Calculated properties

[RPBE] hexagonal Co (P6_3/mmc), strained along the (11-20) plane normal, no lateral cell relaxation (remark: past the first instability in PBEsol): true tensile stress (at 42% tensile strain) = 27.3 GPa, true tensile stress (at 45% tensile strain) = 27.3 GPa, true tensile stress (at 48% tensile strain) = 27.1 GPa, true tensile stress (at 51% tensile strain) = 26.8 GPa, true tensile stress (at 54% tensile strain) = 26.9 GPa, true tensile stress (at 57% tensile strain) = 27.1 GPa
[DFT-PBEsol] cubic BP (F-43m), under [110] uniaxial tensile stress: true tensile stress (at 1% tensile strain) = 3.72 GPa, true tensile stress (at 2.5% tensile strain) = 8.92 GPa, true tensile stress (at 5% tensile strain) = 16.6 GPa, true tensile stress (at 7.5% tensile strain) = 23.2 GPa, true tensile stress (at 10% tensile strain) = 28.6 GPa, true tensile stress (at 12.5% tensile strain) = 33.0 GPa
[DFT (r2SCAN)] TiAl (P4/mmm), L10 structure, under a constant hydrostatic tension of 2 GPa, in tension along [001], other stresses relaxed, stress and strain counted from the hydrostatic state (remark: past the first instability in r2SCAN): true tensile stress (at 20% tensile strain) = 22.1 GPa, true tensile stress (at 22.5% tensile strain) = 24.0 GPa, true tensile stress (at 25% tensile strain) = 25.6 GPa, true tensile stress (at 27.5% tensile strain) = 26.9 GPa, true tensile stress (at 30% tensile strain) = 27.8 GPa, true tensile stress (at 32.5% tensile strain) = 28.4 GPa
[DFT-PBEsol] GaAs (F-43m), ordered substitutional alloy with Bi occupying 1/8 of the As sites, neutral Ga8As7Bi supercell, space group F-43m, uniaxial tension along [111], all other stress components relaxed: true tensile stress (at 1% tensile strain) = 1.16 GPa, true tensile stress (at 2.5% tensile strain) = 2.84 GPa, true tensile stress (at 5% tensile strain) = 5.44 GPa, true tensile stress (at 7.5% tensile strain) = 7.61 GPa, true tensile stress (at 10% tensile strain) = 9.41 GPa, true tensile stress (at 12.5% tensile strain) = 10.7 GPa
[DFT (r2SCAN)] Cu (Fm-3m), ordered alloy with Cr on 1 of 16 Cu sites, neutral Cu15Cr cell of symmetry Im-3m, in tension along [110], other stresses relaxed: true tensile stress (at 1% tensile strain) = 1.41 GPa, true tensile stress (at 2.5% tensile strain) = 3.08 GPa, true tensile stress (at 5% tensile strain) = 4.71 GPa, true tensile stress (at 6.2% tensile strain) = 5.02 GPa, true tensile stress (at 7.5% tensile strain) = 5.07 GPa, true tensile stress (at 8.1% tensile strain) = 5.03 GPa
[RPBE] AlAs (F-43m), under a constant hydrostatic pressure of 8 GPa, in tension along [100], other stresses relaxed, stress and strain counted from the hydrostatic state (remark: past the first instability in r2SCAN): true tensile stress (at 22.5% tensile strain) = 22.4 GPa, true tensile stress (at 25% tensile strain) = 24.4 GPa, true tensile stress (at 27.5% tensile strain) = 25.5 GPa, true tensile stress (at 28.9% tensile strain) = 25.7 GPa, true tensile stress (at 30% tensile strain) = 25.6 GPa, true tensile stress (at 31.2% tensile strain) = 24.9 GPa
[DFT (r2SCAN)] tetragonal SiO2 (P4_12_12), α-cristobalite, uniaxial tension along [001], other stresses relaxed: true tensile stress (at 1% tensile strain) = 0.44 GPa, true tensile stress (at 2.5% tensile strain) = 1.13 GPa
[DFT-PBEsol] AlN (P6_3mc), ordered substitutional alloy with O occupying 1/8 of the N sites, wurtzite, neutral Al8N7O model in P1, uniaxial tension in the [0001] direction, lateral stresses fully relaxed (remark: may be of another magnetic state; the cell distorts with no load, and only one orientation of that was followed; a metastable form, as the cell has a lower one with no load): true tensile stress (at 1% tensile strain) = 2.95 GPa, true tensile stress (at 2.5% tensile strain) = 7.54 GPa, true tensile stress (at 5% tensile strain) = 15.2 GPa, true tensile stress (at 7.5% tensile strain) = 22.4 GPa, true tensile stress (at 8.8% tensile strain) = 25.6 GPa, true tensile stress (at 10% tensile strain) = 27.9 GPa
[DFT (r2SCAN)] tetragonal Sn (I4_1/amd), A5-type structure, uniaxial tensile stress along [110], all other stress components zero: true tensile stress (at 15% tensile strain) = 5.19 GPa
[DFT (r2SCAN)] cubic Mo3Al (Pm-3n), structure type Cr3Si, tensile axis ∥ [100], other σij = 0 (remark: past the first instability in r2SCAN): true tensile stress (at 35% tensile strain) = 39.4 GPa
[DFT-PBEsol] TiO2 (P42/mnm), rutile-type structure, in tension along [001], other stresses relaxed (remark: past the first instability in r2SCAN): true tensile stress (at 30% tensile strain) = 49.7 GPa, true tensile stress (at 32.5% tensile strain) = 50.4 GPa, true tensile stress (at 35% tensile strain) = 50.8 GPa, true tensile stress (at 37.5% tensile strain) = 50.8 GPa, true tensile stress (at 40% tensile strain) = 50.6 GPa, true tensile stress (at 42.5% tensile strain) = 50.0 GPa
[DFT-PBEsol] ZrN (Fm-3m), in uniaxial strain normal to (100), lateral lattice held: true tensile stress (at 1.2% tensile strain) = 6.38 GPa, true tensile stress (at 3% tensile strain) = 14.4 GPa, true tensile stress (at 6% tensile strain) = 24.5 GPa, true tensile stress (at 9% tensile strain) = 30.9 GPa
[RPBE] cubic Ni3Al (Pm-3m), Cu3Au-type (L1_2), tensile loading in the [100] direction, zero transverse and shear stresses: true tensile stress (at 1% tensile strain) = 1.33 GPa, true tensile stress (at 2.5% tensile strain) = 3.33 GPa, true tensile stress (at 5% tensile strain) = 7.00 GPa, true tensile stress (at 7.5% tensile strain) = 10.6 GPa, true tensile stress (at 10% tensile strain) = 14.2 GPa
[rev-vdW-DF2] hexagonal WS2 (P6_3/mmc), 2H, uniaxial tensile stress along [0001]: true tensile stress (at 10% tensile strain) = 1.83 GPa, true tensile stress (at 12.5% tensile strain) = 1.82 GPa, true tensile stress (at 15% tensile strain) = 1.72 GPa
[DFT-PBEsol] hexagonal Os (P6_3/mmc), under [2-1-10] uniaxial tensile stress: true tensile stress (at 1% tensile strain) = 6.54 GPa, true tensile stress (at 2.5% tensile strain) = 15.1 GPa, true tensile stress (at 5% tensile strain) = 26.5 GPa, true tensile stress (at 7.5% tensile strain) = 34.6 GPa, true tensile stress (at 10% tensile strain) = 39.5 GPa, true tensile stress (at 12.5% tensile strain) = 40.7 GPa
[DFT (r2SCAN)] hexagonal VSi2 (P6_222), C40-type, [10-10] tensile loading, transverse and shear stresses relaxed: true tensile stress (at 15% tensile strain) = 26.7 GPa, true tensile stress (at 17.5% tensile strain) = 26.5 GPa, true tensile stress (at 20% tensile strain) = 23.9 GPa
[DFT-PBEsol] cubic NiSi2 (Fm-3m), CaF2-type, under uniaxial tensile stress along [100]: true tensile stress (at 1% tensile strain) = 0.75 GPa, true tensile stress (at 2.5% tensile strain) = 1.98 GPa, true tensile stress (at 5% tensile strain) = 4.41 GPa, true tensile stress (at 7.5% tensile strain) = 6.87 GPa, true tensile stress (at 10% tensile strain) = 9.32 GPa, true tensile stress (at 12.5% tensile strain) = 11.6 GPa
[DFT-PBEsol] cubic CoAl (Pm-3m), uniaxial tension along [111] superimposed on a constant hydrostatic pressure of 8 GPa, other stress components relaxed, stress and strain relative to the hydrostatic state: true tensile stress (at 30% tensile strain) = 34.3 GPa, true tensile stress (at 32.5% tensile strain) = 33.6 GPa
[DFT (r2SCAN)] WSi2 (I4/mmm), C11b structure, in tension along [111], other stresses relaxed: true tensile stress (at 1% tensile strain) = 5.16 GPa, true tensile stress (at 2.5% tensile strain) = 12.3 GPa, true tensile stress (at 5% tensile strain) = 22.3 GPa, true tensile stress (at 7.5% tensile strain) = 29.8 GPa, true tensile stress (at 10% tensile strain) = 35.4 GPa
[RPBE] cubic CaO (Fm-3m), under [111] uniaxial tensile stress (remark: past the first instability in r2SCAN): true tensile stress (at 35% tensile strain) = 43.9 GPa, true tensile stress (at 37.5% tensile strain) = 44.5 GPa, true tensile stress (at 40% tensile strain) = 44.7 GPa, true tensile stress (at 42.5% tensile strain) = 44.6 GPa, true tensile stress (at 45% tensile strain) = 44.2 GPa, true tensile stress (at 47.5% tensile strain) = 43.8 GPa
[DFT (r2SCAN)] W (Im-3m), ordered substitutional alloy with Os occupying 1/16 of the W sites, uncharged W15Os ordered cell, symmetry Pm-3m, pulled along [100] under uniaxial stress: true tensile stress (at 15% tensile strain) = 28.0 GPa
[RPBE] cubic Al3Sc (Pm-3m), L12 structure, P = 4 GPa held constant, [111] uniaxial tension, other stresses relaxed, stress and strain zeroed at the hydrostatic state: true tensile stress (at 1% tensile strain) = 1.90 GPa, true tensile stress (at 2.5% tensile strain) = 4.46 GPa, true tensile stress (at 5% tensile strain) = 8.05 GPa, true tensile stress (at 7.5% tensile strain) = 10.9 GPa, true tensile stress (at 10% tensile strain) = 13.3 GPa, true tensile stress (at 12.5% tensile strain) = 15.2 GPa